[DFT-r2SCAN] low-density a-InGaZnO4 model with ρ = 4.75 g·cm⁻³, Zn atom (bonded to 4 O; 3.94 Å from the defect) at interstitial H (charge -1; as a hydroxyl; nearest metals Ga at 2.4 Å, Zn at 2.6 Å, In at 2.6 Å, Ga at 3.0 Å and Ga at 3.1 Å) (remark: such values missed their lab check; a learned potential made the glass; metals trap two of the electrons, and in HSE06 such forms are almost never as stable as charge +1; includes a lasting rearrangement of the glass): ⁶⁷Zn quadrupolar coupling constant C_Q = 23.1 MHz, quadrupolar asymmetry = 0.50